Crystal  Space group  Theory  Energy of mixing from Y2Mg3Si2 and Y2Mg3Ge2 in the C2/m structure [meV/atom]
Y4Mg6Si3Ge  #1  SevenNet-l3i5 (machine-learned potential)  -1.258